Simulation summary

| formula | space group | case | functional | remark | result |
|---|---|---|---|---|---|
| reaction Ru(Me-amd)2(CO)2* → Ru(CH3NC(CH3)NCH2)(Me-amd)(CO)2* + H* on Ru(0001) precovered with 7.5 O per nm² | - | 1.59 nm² cell, Me-amd: N,N'-dimethylacetamidinate | RPBE//rev-vdW-DF2 | the reactant is unbound in this method, so this means little | reaction barrier measured from the adsorbed reactant 0.53 eV |
| •Ga≡N3 defect near the interface of SiO2 on polar-face GaN | - | 0.7 Å into the GaN from interface 1, the Ga face, (0001), of GaN against SiO2, total charge 0, reaction: among the atoms of Ga-F + H2O, a step that breaks Ga-F, Ga-O and Ga-O and forms Ga-O, Ga-O and Ga-F | DFT-r2SCAN | one path at one site in one model; not checked against measurements | reactant-state energy measured from the neutral passivated site and a gas-phase H2O molecule at infinite separation -0.18 eV; E_final − [E(isolated neutral passivated site) + E(H2O, gas)] -1.64 eV |
| near-interface C_O plus H in an a-Al2O3/a-InGaZnO4 stack | - | distance from interface 2 into the amorphous InGaZnO4: 0.1 Å | HISS | one site in one model; one charge is only metastable; the glass itself may hold the carrier; the passivant doesn't stay bonded at the defect; includes a wider rearrangement of the stack; an unsure charge correction; its depth differs with its charge; the same calculation in HSE06 missed its lab check | (+5/+4) charge transition level above the a-InGaZnO4 VBM 3.93 eV |
| elementary step *CH3OH → *CH2OH + *H on Rh(111) in the presence of 1.9 adsorbed MeCp per nm² | - | 1.57 nm² of surface per periodic cell | harmonic transition-state theory on optB88-vdW//rev-vdW-DF2 | the same calculation in rev-vdW-DF2 missed its lab check on clean surfaces' barriers | log10 kf(200 °C) in s⁻¹ 5.3; log10 kf(300 °C) in s⁻¹ 6.4; log10 kf(400 °C) in s⁻¹ 7.1; log10 of the site-normalized backward rate constant in s⁻¹ at unit coverages, 300 °C 7.2 |
| gaseous ZnFCl | - | name: chlorofluorozinc | binary-encounter-Bethe (BEB) theory on G0W0 levels//ωB97X-D3(BJ) | not checked against measurements | electron impact energy at maximum σ_ion 95 eV |
| Ge | Fd-3m | interstitial Ag at the 30° Shockley partial, Burgers vector 1/6⟨112⟩, line along ⟨110⟩, glide plane (111), core structure: glide set, with its core atoms paired along the line, one defect per 16.1 Å of line | DFT-r2SCAN | - | distance between Ag and its closest neighboring atom at the core, charge +1 2.78 Å; Löwdin Q(Ag), core site, charge state +1 0.70 e; lowest-energy site to core center distance (q = +1) 1.0 Å; excess Voronoi volume, in the undecorated dislocation core, of the lowest-energy site for defect charge +1 3.9 % |
| near-interface H interstitial in Si2N2O/Si(001) | - | depth of 0.8 Å in amorphous Si2N2O from interface 1, 1 Si neighbor(s) in charge state +1, 1 Si neighbor(s) in charge state -1 | DFT-HSE06 | one site in one model; includes a wider rearrangement of the stack; this method missed its lab check | vertical transition level relative to the Si valence band maximum, q = +1 → 0 0.88 eV; E_relax after vertical transition (+1 → 0) 0.22 eV; vertical transition level relative to the Si valence band maximum, q = 0 → +1 0.45 eV; E_relax after vertical transition (0 → +1) 0.21 eV; configuration coordinate displacement ΔQ for the +1/0 transition 1.5 amu^½ Å |
| C (carbon) | No. 227 | pair made of Mg at a substitutional site and Si at a substitutional site (Mg_C–Si_C), lowest-energy configuration for each charge state | DFT-r2SCAN | - | lowest principal value of the force dipole tensor at defect charge q = -1, Fermi level at the top of the valence band (positive when it dilates the crystal) 33.6 eV; elastic dipole tensor, middle principal component, q = -1, EF at VBM, positive if the defect expands the lattice 53.8 eV; largest principal value of the elastic dipole tensor in charge state -1 with the Fermi level at the VBM (positive for lattice expansion) 55.9 eV |